Simulation summary

| Formula | Symmetry | System | Theory | Remark | Result | measured |
|---|---|---|---|---|---|---|
| CdI2-type HfS2 | - | [1-100] axis strained uniaxially by -2% | GLLB-SC | - | harmonic average of the effective mass of holes over crystal directions 0.510 m0 | - |
| Cu7Zn | P2/m | [100] axis strained uniaxially by -3% | DFT-r2SCAN | - | electronic DOS in a window of about ±0.2 eV centered on the Fermi energy 0.306 states/eV per atom | - |
| RbSO2F | P21/m | +1% biaxial strain in the (001) plane | DFT-PBEsol | doubtful | electron effective mass m* 1.86 m0 | - |
| BiScS3 | - | atomically thin sheet | HSEsol | - | CBM depth below vacuum 4.22 eV | - |
| FeBiBr | Pmn21 | - | SevenNet-l3i5 (machine-learned potential) | - | atomic volume 22.0 A^3/atom | - |
| InAl2Sb2As | Imm2 | - | DFT-PBEsol | - | atomic volume 28.8 A^3/atom | - |
| α-WO3 | P4/nmm | - | rev-vdW-DF2 | - | elastic constant C33 206.1 GPa; elastic constant C44 60.71 GPa | - |
| Co4B3 | C2/c | uniaxially strained by +1% along [100], zero transverse strain | DFT-PBEsol | - | net magnetic moment μ 0.14 Bohr magnetons per atom | - |
| PbSi2C3 | Imm2 | - | PBEsol+D3(BJ) | - | atomic volume 12.3 A^3/atom | - |
| Li3Cd | Fm-3m | - | DFT (LDA) | - | bulk modulus 32 GPa | - |
| PdTe2 | P-3m1 | - | LDA+SOC | - | theoretical energy gap 0.00 eV | band gap = 0 eV (C6, a metal, no gap) |
| Pt3Zn3Sn2 | P-6m2 | -1.5% equibiaxial strain in (0001) | DFT-PBEsol | - | cell parameter a 5.968 Å; lattice parameter c 4.220 Å; density 13.00 g/cm³; mean distance to the closest neighbouring atom 2.695 Å; minimum first-shell coordination distance d_min of Sn 2.752 Å; longest center-to-vertex distance in the Sn coordination polyhedron 2.988 Å | - |
| ordered AlP0.5As0.5 | R3m | -3% equibiaxial strain in (0001) | DFT-PBE | - | theoretical lowest direct bandgap 2.064 eV | - |
| ordered Sn0.5Ge0.5O2 | P-421m | - | HSE06@PBE | - | theoretical energy gap 2.78 eV | - |
| SnSb2Se2Te2 | - | atomically thin sheet | rSCAN | doubtful | ionisation energy 4.70 eV | - |
| AlScSi2O7 | C2 | - | DFT-PBE | - | atomic volume 10.7 A^3/atom | - |
| ZnHgSeTe | Pmm2 | - | DFT-PBE | doubtful | Hill-averaged shear modulus G_H 17.53 GPa; Hill-averaged Young's modulus 46.32 GPa; polycrystalline Poisson's ratio ν (Hill average) 0.322; longitudinal wave speed c_L in a polycrystal 3.190 km s⁻¹; transverse acoustic velocity v_T in polycrystalline form 1.636 km s⁻¹; Debye temperature from elastic wave velocities 175.7 K | - |
| ZrW2MoN4 | P2/m | - | DFT-PBEsol | - | theoretical energy gap 0.00 eV | - |
| BaSrHfTiO6 | Cm | [001] axis strained uniaxially by +2% | PET-MAD-S 1.6 (machine-learned potential) | - | atomic volume 13.4 A^3/atom | - |
| Ga7Sb2As5 | R3m | - | SevenNet-l3i5 (machine-learned potential) | without LO-TO splitting | top zone-centre optical mode 232 1/cm | - |
| ordered CoGe0.5Si0.5 | P21 | sheared by +2.25% between the [010] and [001] axes | MACE-MPA-0 (machine-learned potential) | - | elastic strain energy 2.019 meV/atom; shear component of the stress tensor 2.487 GPa | - |
| C15 ZrCo2 | - | lattice fixed to that of ZrCr2 | DFT (LDA) | - | net magnetic moment μ 0.00 Bohr magnetons per atom | - |
| matlockite-type YOCl | - | under biaxial strain of +4.5% in the (110) plane, other dimensions fixed | DFT-PBE | - | elastic strain energy 28.43 meV/atom; half-trace of the in-plane stress tensor (compression negative) 5.191 GPa | - |
| SbInS2Te | Imm2 | - | PET-OMAD-S (machine-learned potential) | - | ΔE_f -0.12 eV per atom | - |